ordered In0.5Ga1.5BiN3 (P31m, trigonal), constrained to the Y2InGa3N6 lattice by DFT (PBEsol) => mean distance to the closest neighbouring atom 1.995 angstrom, mean distance d_avg of the 4 nearest atoms from the Bi site 2.296 angstrom
ordered Mg0.5Cd0.5Co2O3 (P3m1, trigonal), (0001)-plane biaxial strain: +2.25%, cell clamped out of plane by DFT (PBE) => mean distance to the closest neighbouring atom 2.008 angstrom, minimum first-shell coordination distance d_min of Cd 2.210 angstrom, maximum distance from Cd to its first-shell neighbors 2.293 angstrom